DFT results

We ran HSE06 ΔSCF on r2SCAN+rVV10 geometries on a C atom (bonded to H, 2 C and Hf; one of 5 alike) of intact adsorbed HfCp(NMe2)3 on fluorinated monoclinic HfO2(001), with 7.6 bridging F per nm² (coverage 0.95 per nm²) (remark: not checked against measurements; one of several forms of this termination; the surface is metastable, as it has a lower form) and found that its core-level C 1s binding-energy shift (relative to C bonded to H, 2 C and Hf in gaseous HfCp(NMe2)3) is 0.16 eV.

We ran PBEsol ΔSCF on r2SCAN+rVV10 geometries on a C atom (in C11H20O2; bonded to O and 2 C, and to C of the surface) of reacted 2,2,6,6-tetramethyl-3,5-heptanedione (enol) (turned into C12H23O2 (with CH3 from the slab, on Si)) on amorphous SiO₂ (OSiMe3: 2.1 nm⁻², OH: 2.1 nm⁻²) (coverage 0.69 per nm²) (remark: not checked against measurements; one small patch, and a learned potential made the glass; the surface is metastable, as it has a lower form; other products may be lower) and found that its core-level C 1s binding-energy shift (relative to C bonded to O and 2 C in gaseous Hthd, 1.25, 1.43 and 1.53 Å from its heavy neighbours) is -1.17 eV.